| crystal | symmetry | theory | remark | energy of formation [eV/atom] | experimental value |
|---|---|---|---|---|---|
| LiGaS2 | R3m | PET-OMat-S (machine-learned potential) | - | -0.92 | - |
| TaTiC2 | P-6m2 | PBE | doubtful: it includes the strain energy of another functional's geometry | -0.12 | - |
| RuNiCuAl3 | Cmcm | r2SCAN | - | -0.38 | - |
| Y3Hf3CoHg2 | Amm2 | PBE | doubtful: it includes the strain energy of another functional's geometry | -0.19 | - |
| ScTaPd2Sn2 | R3m | BLYP | - | -0.48 | - |
| Ga6P2As3Sb | Cm | PET-OMAD-S (machine-learned potential) | - | -0.29 | - |
| MoTaS4 | P-6m2 | LDA | doubtful: it includes the strain energy of another functional's geometry | -1.20 | - |
| GaAlAs2 | F-43m | revPBE | doubtful: it includes the strain energy of another functional's geometry | -0.42 | - |
| CsInHf2O6 | P4/mmm | SCAN | doubtful: it includes the strain energy of another functional's geometry | -2.72 | - |
| YPtMg | P-62m | r2SCAN | - | -1.04 | - |
| YN | F-43m | PBE | - | -1.48 | YN (Fm-3m): formation enthalpy -301 kJ/mol (298 K) |
| diopside (CaMgSi2O6) | - | LDA | - | -3.34 | formation enthalpy -3210.8 kJ/mol (diopside, 298.15 K) |
| NbMnCoAl | F-43m | SevenNet-0 (machine-learned potential) | - | -0.39 | - |
| ordered Hf0.25Ti0.75Si | Pmmm | TPSS | doubtful: it includes the strain energy of another functional's geometry | -0.56 | - |
| Y2InAl2N5 | R3m | PBEsol | - | -1.03 | - |
| NaPb2LaTi4O12 | P-42m | PBE | - | -2.64 | - |